Computed values

- TaFe2 (space group Fd-3m): EAM (force field) V/N 13.0 Å³/atom
- tetragonal Al2YLaO6 (space group I-42m, No. 121), -1.5% biaxial strain in the (001) plane: rSCAN calculated smallest direct gap 4.015 eV
- orthorhombic aluminum antimonide (space group Cmcm, No. 63), -1.5% uniaxial strain along [010]: PBEsol unit-cell edge length a 5.605 Å, b-axis length 6.219 Å, cell parameter along the c axis 5.229 Å, ρ 5.420 g cm⁻³, average nearest-neighbor distance 2.791 Å, d_min(Sb–first shell) 2.791 Å [measured: unstrained AlSb (F-43m): density 4.26 g/cm³ (300 K)]
- cubic CuRh (space group Pm-3m, No. 221), at 12 GPa: LDA DOS within ~0.2 eV of E_F 1.833 states/eV per atom, average Fermi velocity 2.892 10⁵ m/s, enthalpy relative to the Cmmm phase -2.610 meV per atom
- monoclinic Cu3NaF7 (space group C2/c, No. 15), -1.5% biaxial strain in the (010) plane: PET-OMat-S (machine-learned potential) energy difference ΔE with respect to the unstrained lattice 2.355 meV per atom, ⟨σ_∥⟩ (tension positive) -2.026 GPa
- orthorhombic hafnium monosilicide (space group Cmmm, No. 65): revPBE DOS within ~0.2 eV of E_F 0.477 states/eV per atom
- orthorhombic BiPb2ScO6 (space group Amm2, No. 38): vdW-DF E_f -1.67 eV per atom
- tetragonal Ni3Co3FeMn (space group P-4m2, No. 115), -3% biaxial strain in the (001) plane: r2SCAN largest single-site spin moment (m_max) 3.553 μ_B, energy difference ΔE with respect to the unstrained lattice 20.05 meV per atom, ⟨σ_∥⟩ (tension positive) -10.22 GPa
- trigonal Tl2MgC2 (space group P-3m1, No. 164): revPBE V/N 18.0 Å³/atom
- hexagonal ordered Ge1.5Si1.5N4 (space group P-6, No. 174), -2% biaxial strain in the (0001) plane: HSE06@PBE calculated smallest direct gap 5.026 eV
- orthorhombic WPBi (space group Pmn21, No. 31): PET-OMAD-S (machine-learned potential) shear modulus (VRH average) 50.74 GPa, polycrystalline Young's modulus (Hill) 132.8 GPa
- rhombohedral RuLaSr2O6 (space group R-3, No. 148): MACE-MPA-0 (machine-learned potential) (remark: not the ground state) single-crystal elastic constant C44 30.23 GPa, ν_VRH 0.361, longitudinal wave speed c_L in a polycrystal 5.373 km s⁻¹, polycrystalline shear wave velocity 2.505 km s⁻¹, Debye temperature from elastic constants 339.6 K